Within DFT (PBE), the (11-20) surface plane of BiYO<sub>3</sub> (space group P3m1) (5.6-Å-thick slab) is found to have an EA of 1.86 eV.